DFT results

When La<sub>2</sub>FeSn (space group Pnma, no. 62) is calculated with PBEsol, the E<sub>form</sub> is -0.40 eV/atom.